DFT results

Ca3GaAs3 in Cmce, #64 by r2SCAN+rVV10 → average Ca Bader charge 1.44 e, average Ga Bader charge 0.47 e, average As Bader charge -1.60 e
C13H11ClO4 in P-1, #2 by DFT-HSE06 → calculated band-gap energy 3.19 eV
NbP2Se8 in P-4n2, #118 by r2SCAN+rVV10 → incompressibility 16 GPa
Sr3Lu(BO3)3 in R-3, #148 by DFT-HSE06 → calculated minimum direct band gap 6.61 eV, calculated band gap in the presence of spin-orbit coupling 6.54 eV
Cr9CoB6 in I4/m, #87 by DFT-r2SCAN → EFG Vzz (Co) 4.62 ×10²¹ V/m², EFG asymmetry parameter η at the Co site 0.00, Co NQCC (absolute value) 46.9 MHz, highest-frequency Co NQR line 10.1 MHz
Au5Sn4Sb in R-3m by DFT-r2SCAN → average Au Bader charge -0.73 e, average Sn Bader charge 0.78 e, average Sb Bader charge 0.52 e
RbNaBeCl4 in P21/m, #11 by r2SCAN+rVV10 → average electron effective mass 0.43 m₀
SmPdIn in P-62m, #189 by DFT-r2SCAN → Pd–In nearest-neighbor distance 2.78 Å, Sm–Pd nearest-neighbor distance 3.05 Å